{"formula": "La2CrO4", "sg": "I4/mmm", "xc": "vdW-DF2", "remark": "doubtful: it includes the strain energy of another functional's geometry", "formation enthalpy [eV atom⁻¹]": -3.08}